DFT results

Within BEEF-vdW, RuNiCu2Al4 (space group Pmmm, No. 47) is found to have a ΔH_f of -0.47 eV/atom.
strontium orthosilicate (space group I4/mmm, No. 139) was studied in r²SCAN+D3(BJ), where its electron effective mass equals 0.54 m_0.
SnBeSeTe (space group P63mc) was studied in r²SCAN+rVV10 (remark: without LO-TO splitting), where its highest Γ-point phonon frequency equals 461 cm^-1.
Sc3MoRu4 (space group P4/mmm) was studied in SOGGA, where its average volume per atom equals 15.4 Å3/atom.
In3N2P (space group P3m1, No. 156) (uniaxially strained by +3% along [11-20]) was studied in HSE, where its average volume per atom equals 18.6 Å3/atom.
LiAgAlGaS4 (space group I-4, No. 82) was studied in PET-OMat-S (machine-learned potential), where its shear modulus (VRH average) equals 23.16 GPa, its Young's modulus (Voigt–Reuss–Hill average) equals 60.79 GPa, its max. Γ phonon freq. (computed cell) equals 434.0 cm^-1, its excess enthalpy over a mechanical mixture of I-42m LiAgAl2S4 and I-42m LiAgGa2S4 equals 0.911 meV atom⁻¹, its ν_H equals 0.312 and its longitudinal wave velocity of the polycrystalline aggregate equals 5.015 km/s.
Within MS2, BeCd3TeSe3 (space group R3m, No. 160) is found to have an electron effective mass of 0.13 m_0.
Within HSE, MgZr3C (space group Pm-3m, No. 221) is found to have a calculated VBM–CBM gap of 0.00 eV.
Within SCAN, Al2B3N5 (space group I-4m2, No. 119) (P = 10 GPa) is found to have an average volume per atom of 7.3 Å3/atom.
Within GGA-PBEsol, YSc4InN6 (space group P3m1) is found to have a ΔH_f of -1.62 eV/atom.
Within HSE, Zn2Y6Ga3Si (space group I4mm, No. 107) is found to have a density of states within about 0.4 eV of the Fermi energy of 0.401 states/eV per atom.
Within HSE, Ca2Li2SeTeF2 (space group P4mm, No. 99) is found to have a lowest q = 0 optical phonon frequency ν_opt (minus sign if imaginary) of 78.53 cm^-1.
ordered MgSe0.5Te0.5 (space group R-3m, No. 166) (uniaxially strained by +0.5% along [1-100]) was studied in GGA-PBEsol, where its calculated lowest direct band-gap energy E_dir equals 1.283 eV.
ordered Sn0.5Ge0.5MoO4 (space group Imm2, No. 44) was studied in GGA-PBEsol (remark: not the ground state), where its calculated VBM–CBM gap equals 0.00 eV.
HfRhNiZn (space group I-4m2, No. 119) was studied in DFT-LDA, where its calculated VBM–CBM gap equals 0.00 eV.
Within WC, ScRh2PtB (space group P4/mmm, No. 123) is found to have a lowest q = 0 optical phonon frequency ν_opt (minus sign if imaginary) of 91.76 cm^-1.
Within r²SCAN, Mo2GaC MAX phase (remark: without LO-TO splitting) is found to have a highest Γ-point phonon frequency of 611 cm^-1.
Within GGA-PBEsol, ScNb2Mn3 (space group P4/mmm) is found to have a ΔH_f of -0.07 eV/atom.
Within GGA-PBEsol, hexagonal hafnium diboride is found to have a density of states within about 0.2 eV of the Fermi energy of 0.093 states/eV per atom.
ZrAuIn (space group P63mc) was studied in HSE, where its average volume per atom equals 20.9 Å3/atom.
Within optB86b-vdW, ordered InP0.25Sb0.75 (space group R3m, No. 160) is found to have a calculated VBM–CBM gap of 0.00 eV.
zirconium germanate (space group I-4m2, No. 119) was studied in AK13, where its hole effective mass m_h* harmonically averaged over directions equals 4.693 m_0.
Ni5Al3 (space group Cmmm, No. 65) (+3% (010) biaxial strain) was studied in GGA-PBEsol, where its lowest q = 0 optical phonon frequency ν_opt (minus sign if imaginary) equals 107.4 cm^-1.
CoAlGe (space group P4/nmm, No. 129) (+2% equibiaxial strain in (110), other strain components zero) was studied in GGA-PBEsol, where its lowest q = 0 optical phonon frequency ν_opt (minus sign if imaginary) equals 133.6 cm^-1.